Relaxed structures from a DFT study of Tc on Zn's site in ZnO (P63mc)

They can include metastable forms, forms that only their symmetry keeps from distorting, and reference structures, such as a clean host or a free molecule. Many lattices were held, and may come from another functional. Learned potentials proposed many of the starting structures, and made any amorphous part.

A supercell with the defect (70 O, 1 Tc and 69 Zn atoms, charge +2, net moment 3 μB), relaxed in HSE06:
140
Lattice="0 11.2078 -5.2115 8.0885 -8.4059 -5.2115 -8.0885 -8.4059 -5.2115" pbc="T T T"
O -0.003 -3.735 -13.654
O -0.004 -9.356 -13.649
Zn -0.006 -7.47 -13.467
Zn -1.63 -4.636 -13.036
Zn 1.613 -4.647 -13.019
Zn -3.227 -1.856 -13.035
Zn 0.009 -1.867 -13.029
Zn 3.248 -1.885 -13.018
O 0 -13.065 -11.052
O 1.626 -10.261 -11.051
O -1.634 -4.636 -11.052
O 0.004 -1.866 -11.053
O -3.227 -1.839 -11.061
O -4.839 0.94 -11.06
O -1.607 0.948 -11.054
O -1.61 -10.258 -11.037
O -3.27 -7.478 -11.049
O 3.225 -7.481 -11.046
O 1.603 -4.683 -11.03
O 3.23 -1.873 -11.043
O 1.632 0.934 -11.028
O 4.853 0.92 -11.042
Zn -1.772 -6.447 -10.456
Zn -6.424 1.9 -10.459
Zn 0.01 1.886 -10.483
Zn 6.434 1.897 -10.455
Zn -0.007 -14.93 -10.425
Zn -1.624 -12.151 -10.436
Zn 1.623 -12.15 -10.43
Zn 0.014 -9.415 -10.441
Zn 1.687 -6.51 -10.435
Zn -3.272 -3.695 -10.438
Zn -0.008 -3.719 -10.418
Zn 3.245 -3.735 -10.43
Zn 4.855 -0.952 -10.424
Zn -4.855 -0.93 -10.437
Zn -1.607 -0.928 -10.418
Zn 1.617 -0.943 -10.406
Zn -3.229 1.861 -10.404
Zn 3.249 1.853 -10.39
O -0.07 -7.434 -10.234
O 1.631 -12.157 -8.452
O -1.598 -12.124 -8.455
O -4.896 -6.521 -8.466
O 4.862 -6.543 -8.459
O -6.482 -3.729 -8.45
O -3.269 -3.697 -8.459
O -4.862 -0.919 -8.455
O 0.002 1.889 -8.513
O -1.605 4.654 -8.499
O 1.594 4.657 -8.515
O 3.289 -9.372 -8.447
O -3.202 -9.326 -8.442
O 0.001 -3.766 -8.438
O 3.225 -3.759 -8.448
O 6.463 -3.736 -8.445
O -1.604 -0.937 -8.446
O 1.618 -0.944 -8.437
O 4.85 -0.944 -8.441
O -6.46 1.88 -8.429
O -3.226 1.861 -8.437
O 3.227 1.868 -8.427
O 6.446 1.88 -8.423
O -4.853 4.659 -8.431
O 4.842 4.683 -8.442
O 0.122 -9.34 -8.347
O 1.67 -6.64 -8.342
O -1.77 -6.445 -8.345
Tc -0.1 -7.418 -8.15
Zn -4.845 -10.284 -7.829
Zn -1.634 -10.302 -7.792
Zn 1.748 -10.344 -7.764
Zn 4.908 -10.307 -7.81
Zn 3.354 -7.551 -7.766
Zn -3.389 -7.502 -7.761
Zn -4.868 -4.658 -7.823
Zn 4.856 -4.679 -7.823
Zn 1.626 -4.636 -7.785
Zn -1.667 -4.518 -7.752
Zn -6.451 -1.876 -7.828
Zn 0.006 -1.867 -7.805
Zn 3.231 -1.878 -7.814
Zn 6.453 -1.883 -7.817
Zn -3.24 -1.829 -7.818
Zn -4.832 0.932 -7.819
Zn -1.593 0.937 -7.833
Zn 1.596 0.933 -7.835
Zn 4.821 0.915 -7.821
Zn -3.22 3.734 -7.83
Zn -0.002 3.733 -7.822
Zn 3.215 3.747 -7.839
Zn -1.609 6.511 -7.832
Zn 1.631 6.514 -7.84
O -0.055 -7.444 -6.132
O -1.616 0.924 -5.854
O 1.593 0.925 -5.856
O -0.005 3.734 -5.855
O 3.228 3.743 -5.859
O 1.63 6.524 -5.857
O -6.476 -7.453 -5.841
O -3.262 -7.477 -5.816
O 3.236 -7.49 -5.816
O 6.461 -7.456 -5.839
O -4.848 -4.663 -5.845
O 1.604 -4.68 -5.833
O 4.847 -4.666 -5.846
O -1.616 -4.646 -5.808
O -3.221 -1.863 -5.841
O 0.006 -1.878 -5.833
O 3.233 -1.873 -5.834
O -3.24 3.728 -5.85
O -1.625 6.517 -5.849
O 0.005 9.341 -5.752
Zn 1.602 -6.555 -5.274
Zn -1.648 -6.522 -5.253
Zn 0.002 7.415 -5.261
Zn -4.87 -6.517 -5.19
Zn 4.846 -6.522 -5.202
Zn -3.249 -3.721 -5.193
Zn 0.006 -3.723 -5.169
Zn 3.231 -3.74 -5.212
Zn -4.828 -0.945 -5.208
Zn -1.601 -0.935 -5.2
Zn 1.614 -0.933 -5.204
Zn 4.838 -0.94 -5.213
Zn -3.218 1.863 -5.228
Zn -0.011 1.869 -5.219
Zn 3.184 1.88 -5.236
Zn -1.623 4.653 -5.212
Zn 1.609 4.661 -5.215
O -3.228 -3.756 -3.223
O 0.009 -3.731 -3.196
O 3.242 -3.737 -3.239
O -1.586 -0.938 -3.212
O 1.627 -0.932 -3.215
O -0.011 1.881 -3.243
Zn 0.022 -1.87 -2.561
Zn -1.605 0.937 -2.611
Zn 1.585 0.943 -2.612
Zn -0.005 3.741 -2.609
